{"formula": "BaSrTi₂O₆", "sg": "Fm3̄m, No. 225", "xc": "r²SCAN", "remark": "doubtful: the cell and its end members may not have kept one structure", "ΔH_mix relative to SrTiO₃ (I4/mcm) and BaTiO₃ (I4/mcm) [meV per atom]": 7.284}